Computed values

Within the RPA on formation and cohesion (on PBEsol's orbitals), Li3Sn (Fm-3m) (remark: from white Sn) is found to have an ACFDT-RPA formation energy of -0.41 eV atom⁻¹.